Crystal & Symmetry & System & Theory & Calculated E_g (direct) [eV] \\
\hline
Ba4Hf3O10 & I4/mmm & -2% uniaxial strain along [001] & DFT-PBEsol & 3.522 \\
Li7TaO6 & R3, no. 146 & applied [11-20]–[1-100] shear of +1.5% & DD-r²SCANH & 7.814 \\
C4H10N2S4 & P2_1/c, no. 14 & - & DD-RSH-CAM & 2.844 \\
BaSiF & R-3m, no. 166 & - & HSE03 & 0.397 \\
vacancy-ordered double perovskite Rb2PtCl6 & - & +1% (001) biaxial strain & DFT-HSE06 & 3.277 \\
CO2 & C222_1, no. 20 & - & DD-RSH-CAM & 12.01 \\
BeCd3S2Se2 & R3m, no. 160 & - & DFT-HSE06 & 1.823 \\
PbCd2S3 & P3m1, no. 156 & - & DFT-HSE06 & 2.408 \\
Sr2PtH4 & I4/mmm, no. 139 & - & PBEsol0 & 2.549 \\
C18H10Cl2N2O4 & P2_1/c, no. 14 & - & SCAN+rVV10 & 0.363 \\
LiCdBN2 & I-4m2, no. 119 & - & DFT-PBEsol & 2.568 \\
C6Cl4S6Ru2 & C2/m, no. 12 & P = 2 GPa & DSH & 4.041 \\